With HISS, we obtain for Si replacing Al near the interface of an amorphous Al2O3 layer on amorphous SiO2 (at a depth of 4.9 Å in amorphous Al2O3 from interface 2, 5-fold coordinated by O) (remark: one site in one model; the glass itself may hold the carrier; includes a wider rearrangement of the stack; involves a charge at which the stack's own anions bond to each other; the same calculation in HSE06 missed its lab check) a transition level above valence band of amorphous Al2O3 (+3/+1) of 0.79 eV.

Calculations on N replacing O near the interface of an amorphous Al2O3 layer on amorphous InGaZnO4 (at a depth of 5.2 Å in amorphous Al2O3 from interface 2, 3-fold coordinated by Al) with HSE06 (remark: one site in one model; a metastable level; includes a wider rearrangement of the stack; not converged with the cell's size; this method missed its lab check) yield a transition level above valence band of amorphous Al2O3 (+1/0) of 1.91 eV and a transition level below conduction band of amorphous Al2O3 (+1/0) of 3.53 eV.